Calculated properties

clean Mo(110), I atom (bonded to Ti, and to 2 Mo of the surface; one of 2 alike) of intact adsorbed TiI4, 0.89 nm⁻² coverage by PBEsol ΔSCF on r2SCAN+rVV10 geometries (remark: its lab check passed, but had no case like this; partly dissociated, with a bond stretched by over 18%; at best metastable, as a reacted form is lower) → binding energy of the I 3d5/2 photoemission line (zero at the Fermi level, calibrated using one measured line) 620.24 eV
clean CoSi2(111) surface with Si–Co–Si trilayer termination, I atom (in I2Si; bonded to Si) of reacted SiI4 (split into I2Si (on Co and Si) and 2 × I (on Co and Si)), 0.91 nm⁻² coverage by RPBE ΔSCF on r2SCAN+rVV10 geometries (remark: its lab check passed, but had no case like this; other products may be lower) → binding energy of the I 3d5/2 photoemission line (zero at the Fermi level, calibrated using one measured line) 619.78 eV
clean Ir(111), I atom (bonded to Ti, and to 3 Ir of the surface) of intact adsorbed TiI4, 0.98 nm⁻² coverage by r2SCAN ΔSCF on r2SCAN+rVV10 geometries (remark: its lab check passed, but had no case like this; partly dissociated, with a bond stretched by over 18%; at best metastable, as a reacted form is lower) → binding energy of the I 3d5/2 photoemission line (zero at the Fermi level, calibrated using one measured line) 619.83 eV
amorphous HfO2 with 6.7 OH per nm², I atom (in I3Si; bonded to Si; one of 3 alike) of reacted SiI4 (split into I3Si (on O) and I (on Hf)), coverage 0.84 per nm² by HSE06 ΔSCF on r2SCAN+rVV10 geometries (remark: its lab check passed, but had no case like this; one small patch, and a learned potential made the glass; other products may be lower) → I 3d5/2 binding energy (referenced to the vacuum level of the adsorbate-free surface, calibrated to one measured line) 624.81 eV
dimerized Si(100) (2×1) with a monolayer of Cl, one on each dimer atom, I atom (in I3Ti; bonded to Ti; one of 3 alike) of reacted TiI4 (split into ClI3Ti (with Cl from the slab, with no bond to the surface) and I (on Si)), 0.85 nm⁻² coverage by HSE06 ΔSCF on r2SCAN+rVV10 geometries (remark: its lab check passed, but had no case like this; other products may be lower; less sure, as electrons probably drifted into a level that the hole pulls down) → I 3d5/2 binding energy (referenced to the vacuum level of the adsorbate-free surface, calibrated to one measured line) 625.50 eV
clean (010)-oriented NiSi surface (Pnma convention, b shorter than a and c), I atom (bonded to Si) of intact adsorbed SiI4, 0.89 nm⁻² coverage by r2SCAN ΔSCF on r2SCAN+rVV10 geometries (remark: its lab check passed, but had no case like this; the thin slab distorts; the surface is metastable, as it has a lower form; partly dissociated, with a bond stretched by over 18%; at best metastable, as a reacted form is lower; a charge-transfer final state, so the main line may lie higher) → binding energy of the I 3d5/2 photoemission line (zero at the Fermi level, calibrated using one measured line) 619.72 eV
clean Ge(100)-p(2×2) surface with asymmetric dimers, I atom (in I2Si; bonded to Si, and to Ge of the surface; one of 2 alike) of reacted SiI4 (split into I2Si (on Ge) and 2 × I (on Ge)), 0.78 nm⁻² coverage by r2SCAN ΔSCF on r2SCAN+rVV10 geometries (remark: its lab check passed, but had no case like this; other products may be lower) → I 3d5/2 binding energy (referenced to the vacuum level of the adsorbate-free surface, calibrated to one measured line) 624.60 eV
α-cristobalite SiO2 (101) with silanol number αOH = 4.9 nm⁻² (single silanols), I atom (bonded to In; accepting an H bond from O; one of 3 alike) of intact adsorbed InI3, 0.61 nm⁻² coverage by PBEsol ΔSCF on r2SCAN+rVV10 geometries (remark: its lab check passed, but had no case like this) → I 3d5/2 binding energy (referenced to the vacuum level of the adsorbate-free surface, calibrated to one measured line) 625.53 eV